First-principles data

1. F-43m ScNiBi(110) on F-43m AlSb(110): r2SCAN+rVV10 work of separation 1.90 J m⁻², shortest distance across the interface 2.56 Å, interfacial dipole energy -0.0950 eV
2. SnS(100) [Pnma]/In6S7(101) [P21/m], lattice match 3: r2SCAN+rVV10 work of separation 0.318 J m⁻², shortest distance across the interface 3.10 Å, interfacial dipole energy -0.387 eV
3. ZnO2H2(101) [P212121] covered by Al2O3(01-12) [R-3c], lattice match 2: r2SCAN+rVV10 with HSE06 band edges VBM of the film relative to the substrate 0.418 eV, CBM of the film relative to the substrate 3.69 eV
4. Zr4W2GaB10 (space group P-6m2): r2SCAN meta-GGA theoretical energy gap 0.0 eV